polar o-phase (Pca21) ZrO2 (101) film with 8 layers of metal ions and vacuum on both sides, polar axis along c, 3 HF adsorbed on each surface per 37 Å² cell
functional: r²SCAN+rVV10
remark: not checked against measurements; it may have no barrier to the lower form; only metastable
effective coordination number in cation layer 7 (counted from the polarization's positive face): 7.0
effective coordination number in cation layer 8 (counted from the polarization's positive face): 5.8